Calculated properties

ωB97M-V//r²SCAN+rVV10 predicts that H2 adsorbed on amorphous HfO₂ with 6.7 OH per nm², carrying the product of O-H* + WF₆ → O-WF₅* + HF (1.19 nm² cell) (remark: not checked against measurements; one patch of a glass that a learned potential made; the precursor's own reaction is doubtful) has a non-dissociative adsorption energy (negative if bound) of -0.16 eV.